Calculated properties

G0W0@r2SCAN (with r2SCAN's spin-orbit coupling added) run on indium orthoniobate (C2/m, #12) finished: calculated smallest direct gap from G0W0 with spin-orbit coupling = 5.86 eV, calculated direct QP gap minus fundamental QP gap (G_0W_0, SOC included) = 0.31 eV
G0W0@r2SCAN (with r2SCAN's spin-orbit coupling added) run on InS (I4/mmm) finished: calculated smallest direct gap from G0W0 with spin-orbit coupling = 1.66 eV, calculated direct QP gap minus fundamental QP gap (G_0W_0, SOC included) = 0.95 eV